GaN (wurtzite), Be content 8.33% and Hf content 8.33% of cation sites, fully relaxed, single Ga40Be4Hf4N48 SQS, single domain by r2SCAN (remark: not checked against measurements) => C11 334 GPa, C12 130 GPa, C13 105 GPa, C33 346 GPa, C44 90 GPa
polar o-ZrO2 with 12.5% of the cations replaced by Ga and 3.12% of the O sites left vacant as compensation, (111) film, 0% biaxial strain, Zr28Ga4O62 SQS cell, single domain, axis 1 = long axis, axis 3 ∥ P (fluorite reference) by r2SCAN (remark: not checked against measurements; the polar phase is strongly distorted) => C11 281 GPa, C22 354 GPa, C33 362 GPa, C23 125 GPa, C13 85 GPa, C12 119 GPa